Within r2SCAN+rVV10, WS₂ (2H polytype, P63/mmc) containing 5.7×10²⁰ Br atoms per cm³ on 1.56% of its S lattice sites (bulk layered crystal, periodic array of neutral dopants, at the undoped r2SCAN+rVV10 lattice, site symmetry 3m) (remark: not checked against measurements) is found to have a mean nearest-neighbor distance of Br of 2.625 Å, a displacement of Br from the lattice site of 0.27 Å and a mean nearest-neighbor distance of the replaced atom in the undoped host of 2.409 Å.